{"formula": "free-standing brookite TiO2(001) slab with 6 cation layers", "case": "bare slab, lateral cell dimensions optimized, areas based on the original cut, indices in the 9.2 × 5.4 × 5.1 Å basis", "xc": "one-shot HSE06 on r2SCAN+rVV10 orbitals and geometries", "remark": "not checked against measurements; the k-mesh can miss a band edge", "ionization energy averaged over both surfaces [eV]": 8.24}
{"formula": "unsupported 3-cation-layer ZrO2 (110) slab cleaved from the monoclinic P21/c phase", "case": "pristine surface", "xc": "HSE06 on r2SCAN+rVV10 geometries", "remark": "not checked against measurements; the k-mesh can miss a band edge", "ionization energy of the surface with the higher vacuum level [eV]": 6.21, "ionization potential (IP) at the face with the lower vacuum level [eV]": 6.09, "electron affinity χ on the side with the higher vacuum level [eV]": 1.68, "electron affinity (E_vac − E_C), lower-E_vac surface [eV]": 1.56, "computed electronic band gap (counting any surface states) [eV]": 4.5}
{"formula": "unsupported 5-cation-layer Hf0.5Zr0.5O2 (111) slab cleaved from the monoclinic P21/c phase", "case": "hafnium and zirconium occupying alternate planes, 3 H2O added to each face of the 49 Å² cell", "xc": "one-shot HSE06 on r2SCAN+rVV10 orbitals and geometries", "remark": "not checked against measurements; sensitive to the arrangement of H; the k-mesh can miss a band edge", "ionization energy of the surface with the higher vacuum level [eV]": 7.48, "ionization potential (IP) at the face with the lower vacuum level [eV]": 7.44, "electron affinity χ on the side with the higher vacuum level [eV]": 1.88, "electron affinity (E_vac − E_C), lower-E_vac surface [eV]": 1.84, "computed electronic band gap (counting any surface states) [eV]": 5.6}
{"formula": "a free-standing (011) film of 8 cation layers cut from polar orthorhombic (Pca21) HfO2", "case": "polar axis c, at -1.5% biaxial strain, with 1 × (OH⁻ added on the positive face and H⁺ added on the negative face) per 36 Å² cell", "xc": "one-shot HSE06 on r2SCAN+rVV10 orbitals and geometries", "remark": "not checked against measurements; sensitive to the arrangement of H; the k-mesh can miss a band edge", "IE (positive polar face) [eV]": 7.60, "IP on the negative side of the polarization [eV]": 6.64, "electron affinity (positive polarization face) [eV]": 2.18, "EA of the negatively polarized surface [eV]": 1.22, "computed electronic band gap (counting any surface states) [eV]": 5.4}
{"formula": "vacuum-separated Hf0.5Zr0.5O2 (100) slab containing 6 cation planes and constructed from the non-centrosymmetric orthorhombic structure (space group Pca2_1)", "case": "polar axis c, Hf and Zr in alternate planes, 1×2 cell, bare, doped with 1 La for Hf and 1 interstitial H per 51 Å² cell, dopants in the middle layers", "xc": "r2SCAN+rVV10", "remark": "not checked against measurements; the k-mesh can miss a band edge", "ionisation energy (face with the higher vacuum level before doping) [eV]": 7.53, "ionisation energy (face with the lower vacuum level before doping) [eV]": 7.52, "electron affinity (face with the higher vacuum level before doping) [eV]": 3.49, "electron affinity (face with the lower vacuum level before doping) [eV]": 3.48, "computed electronic band gap (counting any surface states) [eV]": 4.0}
{"formula": "unsupported 6-cation-layer ZrO2 (-111) slab cleaved from the monoclinic P21/c phase", "case": "bare, doped with 1 La for Zr and 1 interstitial H per 44 Å² cell, dopants in the outermost cation layer", "xc": "r2SCAN+rVV10", "remark": "not checked against measurements; the k-mesh can miss a band edge", "ionisation energy at the face closer to the dopants [eV]": 5.67, "ionisation energy of the far face [eV]": 6.85, "E_EA at the dopant-side face [eV]": 1.79, "EA (far face) [eV]": 2.97, "computed electronic band gap (counting any surface states) [eV]": 3.9}
{"formula": "a free-standing (11-20) film of 10 cation layers cut from wurtzite (P63mc) GaN", "case": "with 1 H2O taken up on each face per 29 Å² cell", "xc": "r2SCAN+rVV10", "remark": "not checked against measurements; sensitive to the arrangement of H; the k-mesh can miss a band edge", "ionization energy averaged over both surfaces [eV]": 6.95, "electron affinity averaged over both surfaces [eV]": 4.65, "computed electronic band gap (counting any surface states) [eV]": 2.3}
{"formula": "a free-standing (100) film of 6 cation layers cut from polar orthorhombic (Pca21) ZrO2", "case": "polar axis c, 1×2 cell, bare, doped with 2 Gd for Zr and 1 O vacancy per 51 Å² cell, dopants in the outermost cation layer", "xc": "one-shot HSE06 on r2SCAN+rVV10 orbitals and geometries", "remark": "not checked against measurements; the doped film is only metastable; the k-mesh can miss a band edge; 4f levels left out", "ionisation energy at the face closer to the dopants [eV]": 7.57, "ionisation energy of the far face [eV]": 8.34, "E_EA at the dopant-side face [eV]": 2.35, "EA (far face) [eV]": 3.11, "computed electronic band gap (counting any surface states) [eV]": 5.2}
{"formula": "(0001)-cut slab of B4 (wurtzite, P63mc) ZnO with 2 cationic layers and vacuum on both sides", "case": "(2×2) surface cell of 36 Å², F⁻ added to the positive face and H⁺ to the negative face, 2 of each", "xc": "r2SCAN+rVV10", "remark": "not checked against measurements; sensitive to the arrangement of H; the k-mesh can miss a band edge", "IE (positive polar face) [eV]": 6.74, "IP on the negative side of the polarization [eV]": 5.10, "electron affinity (positive polarization face) [eV]": 4.73, "EA of the negatively polarized surface [eV]": 3.08, "computed electronic band gap (counting any surface states) [eV]": 2.0}